Y2ScCrS6 in P21/c; r2SCAN meta-GGA (remark: Some of its fitted couplings may be false, so none of these values can be relied on); mean spins with what they induce (Cr): 3 μB
BaIr2Zn in R3m; r2SCAN meta-GGA; mean interband ε2 from 800 to 2500 nm: 15
Sc6BiAs2S3 in C2/m; r2SCAN meta-GGA; unscreened plasma energy of free electrons: 3.44 eV; least unscreened plasma energy over polarisations: 2.77 eV; lowest plasmon: 17.92 eV; sunlight absorbed by an opaque piece: 57 %; daylight through a 10 nm film: 45 %; width of hyperbolic range: 0.00 eV
CaCuGe3 in I4mm; r2SCAN meta-GGA; energy of formation: -0.3 eV per atom
BaGdCuSeS2 in Cmcm; r2SCAN+rVV10; distance to the next valence band of its spin: 0.02 eV
double perovskite Ba2NiOsO6; r2SCAN+U; interband ε2 (0.5 eV): 1.3; interband ε2 (0.75 eV): 0.08; interband ε2 (1 eV): 0.00; interband ε2 (1.25 eV): 0.00; interband ε2 (1.5 eV): 0.04; interband ε2 (2 eV): 0.46
CmAt3 in R-3; r2SCAN+rVV10; nearest neighbours (Cm–At): 3.17 Å
Ba6IrCu in R-3; r2SCAN meta-GGA; resistivity times mean free path along worst axis: 52.0 ×10⁻¹⁶ Ω m²; spin polarisation of current: 0.0 %
PrNi4B in P6/mmm; r2SCAN meta-GGA; states at the Fermi level: 0.38 per eV per atom
Ag4Au3Zn in Immm; r2SCAN meta-GGA; electrons per atom (filled shells, Ag 4d): 9.9; band centre from the Fermi level (filled shells, Ag 4d): -4.78 eV; electrons per atom (filled shells, Au 5d): 9.8; band centre from the Fermi level (filled shells, Au 5d): -4.51 eV; electrons per atom (filled shells, Zn 3d): 10; band centre from the Fermi level (filled shells, Zn 3d): -7.74 eV
TiMn6Al6 in Imm2; r2SCAN meta-GGA; mean Bader charge (Ti): 1.25 e; mean Bader charge (Mn): -0.74 e; mean Bader charge (Al): 0.53 e
La2RuAl in P63cm; r2SCAN meta-GGA; states at the Fermi level per eV per atom of its element (La 5d): 0.96; states at the Fermi level per eV per atom of its element (La 4f): 0.14; states at the Fermi level per eV per atom of its element (Ru 4d): 0.71; states at the Fermi level per eV per atom of its element (Al 3p): 0.74